Calculated properties

## GaSiS (R-3m), start: r²SCAN, carriers: electrons
G₀W₀@r2SCAN, with spin-orbit coupling where it matters, averaged at 300 K, over all directions results
average electron effective mass (G0W0): 0.22 m₀

## MgZr2SnSe6 (R3), start: r²SCAN, carriers: electrons
G₀W₀@r2SCAN, with spin-orbit coupling where it matters, averaged at 300 K, over all directions results
average electron effective mass (G0W0): 1.17 m₀